Calculations on diffusion of interstitial antimony in corundum Al2O3 (-1 charge state) with hybrid DFT (HSE06) (remark: In r2SCAN a form with the displaced host atom further from the guest, or the host further rearranged, lies up to 0.2 eV below the lowest compact form) yield a 3D migration energy barrier Em of 1.03 eV.

With CCSD(T) embedded in RPA+, we obtain for diffusion of interstitial copper in rutile TiO2 (+2 charge state, unpaired electrons: 1) (remark: this method missed its lab check) an energy barrier to migration along [0 0 1] of 0.21 eV.

Calculations on P migration by the interstitial mechanism in ZnTe (F-43m) (zinc-blende, charge +1) with hybrid DFT (HSE06) yield a 3D migration energy barrier Em of 0.86 eV.

With CCSD(T) embedded in RPA+, we obtain for Zn migration by the interstitial mechanism in BN (hexagonal, charge 0) (remark: this method missed its lab check) a migration energy barrier Em within the (0 0 1) plane of 0.11 eV.

Calculations on diffusion of interstitial cobalt in rhombohedral LaAlO3 (neutral, unpaired electrons: 1) with hybrid DFT (HSE06) yield a 3D migration energy barrier Em of 1.35 eV.

Calculations on migration of the Ga(In)–V(In) pair in bixbyite In2O3 (-3 charge state) with DFT (r2SCAN) yield a 3D migration energy barrier Em of 1.87 eV and a highest saddle-point energy for solute jumps of 1.63 eV.

With DFT (r2SCAN), we obtain for migration of the Ge(Si)–V(Si) pair in 3C-SiC (-1 charge state, unpaired electrons: 3) (remark: If the spin changes on the way, to 1 unpaired electrons, the barrier in r2SCAN could be as low as 3.52 eV; If the spin changes on the way, to 1 unpaired electrons, the barrier in HSE06 could be as low as 3.47 eV) a 3D migration energy barrier Em of 3.71 eV and a highest saddle-point energy for solute jumps of 3.46 eV.

With DFT (r2SCAN), we obtain for migration of the Al(La)–V(La) pair in hexagonal La2O3 (-3 charge state) (remark: The lowest form's or the saddle's largest moves, in the smaller cell and then in HSE06, add up to over 0.8 Å, so HSE06's value is less sure) a 2D migration barrier in the (0 0 1) plane of 1.51 eV, a highest saddle-point energy for solute jumps of 1.51 eV and an upper limit on E_mig for 3D diffusion of 2.36 eV.

Calculations on C migration by the interstitial mechanism in MgO (rock-salt, charge +4) with RPA+ on r2SCAN's orbitals (remark: this method missed its lab check) yield an energy barrier for migration in three dimensions of 2.65 eV.

Calculations on Zn migration by the vacancy mechanism in Zn4TeSe3 (R3m) (charge: 2, path: the easiest) with HSE06 on a learned potential's paths yield a barrier height for migration of 1.20 eV.

With CCSD(T) embedded in RPA+, we obtain for diffusion of interstitial indium in diamond-cubic C (+1 charge state) (remark: In r2SCAN a form with the displaced host atom further from the guest, or the host further rearranged, lies up to 0.6 eV below the lowest compact form; At the highest saddle the closed shell isn't the lowest electronic state; If the spin changes on the way, to 2 unpaired electrons, the barrier in r2SCAN could be as low as 4.68 eV; If the spin changes on the way, to 2 unpaired electrons, the barrier in HSE06 could be as low as 4.81 eV; r2SCAN's value in the smaller cell, where this and the later corrections are taken, differs from the larger cell's by 0.28 eV; HSE06's own value at that k-point differs by 0.52 eV from that with the cell's usual sampling, so the defect's levels disperse or its state differs) an energy barrier for migration in three dimensions of 4.89 eV.

With hybrid DFT (HSE06), we obtain for migration of the Ti(Ga)–V(Ga) pair in GaP (-2 charge state) a 3D migration energy barrier Em of 1.98 eV and a highest saddle-point energy for solute jumps of 0.77 eV.

With DFT (r2SCAN), we obtain for diffusion of interstitial helium in AlAs (neutral) a 3D migration energy barrier Em of 0.74 eV.

Calculations on Si migration by the interstitial mechanism in ZnSe (zinc-blende, charge +2) with RPA+ on r2SCAN's orbitals (remark: this method missed its lab check) yield an energy barrier for migration in three dimensions of 0.58 eV.

Calculations on diffusion of interstitial germanium in α-quartz SiO2 (+2 charge state) with hybrid DFT (HSE06) yield a migration energy (Em) parallel to [0 0 1] of 0.20 eV.

With DFT (r2SCAN), we obtain for O migration by the interstitial mechanism in GaSb (zinc-blende, charge 0) an energy barrier for migration in three dimensions of 1.33 eV.

Calculations on diffusion of interstitial argon in zircon-type HfSiO4 (neutral) with RPA+ on r2SCAN's orbitals (remark: In this method r2SCAN's two structures are level within 0.03 eV, so they probably aren't its own minimum and saddle, and its own barrier may be higher; this method missed its lab check) yield an energy barrier to migration along [0 0 1] of 0.01 eV.

Calculations on migration of the fluorine vacancy in orthorhombic YF3 (+1 charge state) with RPA+ on r2SCAN's orbitals (remark: not checked against measurements) yield a migration barrier for the third-shortest hop (2.58 Å) of 0.32 eV.

With RPA+ on r2SCAN's orbitals, we obtain for diffusion of interstitial nickel in monoclinic HfO2 (neutral) (remark: this method missed its lab check) a migration energy barrier Em within the (1 0 0) plane of 2.04 eV.

With hybrid DFT (HSE06), we obtain for diffusion of interstitial palladium in monoclinic ZrO2 (+2 charge state) a 2D migration barrier in the (1 0 0) plane of 3.53 eV.

With r2SCAN on a learned potential's paths, we obtain for S migration by the interstitial mechanism in shandite Rh3Sn2S2 (R-3m) (path: the easiest) a barrier height for migration of 0.70 eV.

With RPA+ on HSE06's orbitals, we obtain for Mg migration by the interstitial mechanism in ZnO (wurtzite, charge +2) (remark: this method missed its lab check) a migration energy barrier Em within the (0 0 1) plane of 1.01 eV.

Calculations on diffusion of interstitial titanium in bixbyite Sc2O3 (+2 charge state, unpaired electrons: 2) with hybrid DFT (HSE06) yield a 3D migration energy barrier Em of 2.06 eV.

With hybrid DFT (HSE06), we obtain for migration of the iodine vacancy in CsCl-type CsI (+1 charge state) (remark: not checked against measurements) a migration energy for a single jump over the shortest distance (4.62 Å) of 0.27 eV.